Calculated properties

LDA on r²SCAN+rVV10 geometries gives a shorted PbTiO₃ FeCAP (P4mm phase, (001) orientation) with SrO-terminated SrRuO₃(001) on both sides (17 cation planes thick, ending in TiO2, cubic perovskite SrRuO3 strained to fit the film, abrupt single-domain model, with Sn in place of all the outermost cations at its top interface, polarized away from the top interface) (remark: not checked against measurements; sensitive to spin; carriers spilled into the film in r2SCAN+rVV10, so barriers and fields reflect a pinned band edge, not the interface) an out-of-plane electric field in the film (negative if it opposes the polarization) of -3.6 MV/cm.

ωB97M-V/SMD//B3LYP-D4 with no outer waters gives aqueous [Cu(C2H2N3)(H2O)5]⁺ (octahedral, doublet, ligand bound by 1 ring N; ligand, in any protonation state: 1,2,4-triazole) a HOMO energy of -9.614 eV, a LUMO energy (may be a diffuse state) of -0.676 eV, a continuum solvation energy of -367.1 kJ/mol and a dipole moment (about the center of mass) of 16.45 D.

r2SCAN gives Mo on Ge's site in rutile GeO2 (P42/mnm) (in its lowest form at each charge) (remark: not checked against measurements) a transition level above valence band (+1/0) of 1.77 eV, a pressure coefficient of the transition level's height above the valence band (+1/0) of 8 meV/GPa and a pressure coefficient of the transition level's depth below the conduction band (+1/0) of 43 meV/GPa.

rev-vdW-DF2 with HSE06 band edges gives Sn incorporated on the S sublattice (Sn_S) in 2H-MoS₂ (Δμi = 0 for all elements, relative to the elemental phases) (remark: not converged with the cell's size; not checked against measurements) a formation energy with Fermi level in mid gap of 2.86 eV and a most stable charge with Fermi level in mid gap of -1 e.

r²SCAN on HSE06 geometries gives Fe incorporated on the Si sublattice (Fe_Si) in beta-Si₃N₄ (charge +1, spin 5/2, about Cs symmetry, nucleus: Fe with 4 N at 1.84 to 2.00 Å, part of the defect and with the most spin) (remark: a state with opposed spins is lower; not HSE06's ground state) a net spin on the atom (in its Voronoi cell) of 3.544 electrons.

r²SCAN+rVV10 predicts that a C atom (bonded to 3 H and C; one of 8 alike) of intact adsorbed Ti(OiPr)4 on hydroxylated alpha-phase Al₂O₃ (0001) with 15.3 × 10¹⁴ bridging OH groups per cm² (θ = 0.73 nm⁻²) has a bond length C-H of 1.09 Å, a bond length C-C of 1.52 Å and a height above the adsorbate-free surface's top heavy atom of 3.2 Å.

rev-vdW-DF2 predicts that (CH3)3CN adsorbed on Mo(110) precovered with 7.1 Cl per nm² (1.12 nm² cell) has a net Bader charge on the adsorbate of -0.83 e, a work function change on adsorption of -0.33 eV and a highest harmonic wavenumber of the adsorbate of 3070 cm-1.

r2SCAN gives an O atom (bonded to 4 In; 3.99 Å from the defect) at an O vacancy (charge +2; the missing O was bonded to 3 In and 1 Zn; nearest metals Zn at 2.1 Å, In at 2.2 Å, In at 2.8 Å, In at 2.9 Å and Ga at 3.1 Å) in amorphous mixed oxide of indium, gallium and zinc in the atomic proportions 2:1:1 (remark: not checked against measurements; a learned potential made the glass; includes a lasting rearrangement of the glass; without the cell's charged background, about 0.2 eV higher per unit of positive charge; with the core hole its sign may differ) an initial-state O 1s binding-energy shift (relative to its element's mean in the defect-free film) of 0.41 eV and an initial-state O 1s binding-energy shift (relative to the same atom without the defect) of 0.08 eV.